Simulation summary

MgAuAl in Pnma by r2SCAN → bulk modulus 94 GPa
AgCa2Y in P4mm, no. 99 by r2SCAN → ω_p 2.92 eV, square root of the mean-square Fermi velocity 4.31 ×10⁵ m/s, interconnect figure of merit ρλ 26.4 ×10⁻¹⁶ Ω m², ω_p,min 2.76 eV, largest intraband plasma frequency 2.99 eV, resistivity × MFP along the best axis 26.1 ×10⁻¹⁶ Ω m²